[r2SCAN+rVV10] ScIBr (R3m): compression modulus = 25 GPa
[r²SCAN] rhombohedral ScTh₂P₂ON (R3m): compression modulus = 126 GPa
[r2SCAN+U] orthorhombic MoMgNa₂O₄ (Pmn2₁): compression modulus = 87 GPa
[r²SCAN] tetragonal MnSe (P4/nmm): compression modulus = 16 GPa
[r²SCAN] B2 CoAl (Pm-3m): compression modulus = 177 GPa [observed: bulk modulus 162 GPa (CsCl type)]
[r²SCAN] hexagonal HgPt (P6/mmm): compression modulus = 132 GPa
[r²SCAN] trigonal TiPtS₂ (P3m1): compression modulus = 125 GPa
[r²SCAN] Ti6Cr6SnGe5 (P21/m): compression modulus = 111 GPa
[r2SCAN+U] orthorhombic Mo₂O₅ (Pnna): compression modulus = 44 GPa
[r²SCAN] cubic Fe₅Mn (F4̄3m): compression modulus = 183 GPa
[r²SCAN] tetragonal IrCo (I4₁/amd): compression modulus = 266 GPa
[r²SCAN] cubic Fe₂V₅Si (Pn3̄m): compression modulus = 131 GPa
[r2SCAN+U+rVV10] orthorhombic In₃ScFe₃MnO₁₂ (Pmma): compression modulus = 192 GPa
[r2SCAN+U] monoclinic VZn₄MgO₆ (C2/m): compression modulus = 186 GPa
[r2SCAN+rVV10] Cd2Sn7 (P-43m): compression modulus = 43 GPa
[r2SCAN+rVV10] orthorhombic Nb₂HgO₆ (Pbcn): compression modulus = 138 GPa
[r2SCAN+rVV10] hexagonal RbBC₈ (P6̄2m): compression modulus = 103 GPa
[r²SCAN] cubic NiSc (Pm3̄m): compression modulus = 117 GPa
[r²SCAN] triclinic RbSc₃In₃NO₂F₂₀ (P1̄): compression modulus = 19 GPa
[r²SCAN] trigonal IrCo₃Mn₂ (P3m1): compression modulus = 166 GPa
[r2SCAN+U] monoclinic Mo₃FeO₆ (Pc): compression modulus = 196 GPa
[r2SCAN+rVV10] orthorhombic Mn₄CsAsTe₃ (Amm2): compression modulus = 16 GPa
[r²SCAN] Sr2ErRuO6 (P21/c): compression modulus = 155 GPa
[r²SCAN] TiNb3S6 (P6322): compression modulus = 97 GPa
[r2SCAN+U] orthorhombic WFe₂O₆ (Cmc2₁): compression modulus = 46 GPa
[r2SCAN+rVV10] triclinic K₂NiC₂₅NPF₁₀ (P1): compression modulus = 80 GPa
[r²SCAN] monoclinic Zr₄Sb₂O₁₁ (C2/c): compression modulus = 121 GPa
[r2SCAN+rVV10] monoclinic MoV₂O₈ (C2/m): compression modulus = 174 GPa
[r2SCAN+U] colquiriite-type FeCaLiF₆: compression modulus = 68 GPa
[r²SCAN] tetragonal MnNb₂ (P4₂/mnm): compression modulus = 150 GPa
[r²SCAN] triclinic K₃NaSeSCO₃ (P1): compression modulus = 22 GPa
[r²SCAN] tetragonal Si₃O₄N₂H₂ (I4̄2m): compression modulus = 25 GPa